Calculated properties

According to r²SCAN+rVV10+SOC, a neutral Ge vacancy (site 4 of 7) in SnSi6Ge7 in Cm (42-atom cell, from the pure elements) (remark: doubtful: it includes the strain energy of another functional's geometry) has a formation energy E_f of 2.26 eV.
According to HISS, a (100) slab of CsBi2F7 (cesium bismuth fluoride) in Cmmm, #65 (14.5 Å thick film) has a valence band maximum below the vacuum level of 7.76 eV.
According to r²SCAN, a (100) slab of Pd5Au2Zn2 intermetallic in C2/m, #12 (11.2 Å thick film) has a surface energy of 1.48 J/m2.
At the r²SCAN level, a Cu(Mg) center (next to 3 Ga, 2 Mg and 3 Zn) in Mg10Zn3Ga3 intermetallic in P-62m, #189 (1-in-20 replacement) (remark: doubtful) shows an average DOS within approximately ±0.4 eV of the Fermi level of 0.345 states/eV per atom.
According to rev-vdW-DF2, Se5Te in C2, #5 (remark: doubtful: it includes the strain energy of another functional's geometry) has an E_f of 0.00 eV per atom.
According to GGA-PBEsol, the (11-20) surface of ZnMoF6 in R-3 (7.8 Å film) has a maximum local spin moment of 1.632 μ_B.
According to HSE, AsBaF in Cmcm, #63 (remark: doubtful: it includes the strain energy of another functional's geometry) has an E_f of -2.47 eV per atom.
According to mBEEF, Zr2NiIr3 intermetallic in R-3m, #166 (remark: doubtful: the cell and its end members may not have kept one structure) has a ΔH_mix relative to ZrNi2 (Fd-3m) and ZrIr2 (Fd-3m) of -67.81 meV per atom.